Formula & Space group & Case & Method & Result \\
\hline
Hg₃S₂Se & C2 & - & PBE+D3(BJ) & volume 24.5 Å³ per atom \\
HfO₄Sn & P4̄m2 & keeping the HfTiO₄ lattice & PBE & lowest optical phonon at the zone centre (negative if imaginary) 55.08 cm⁻¹ \\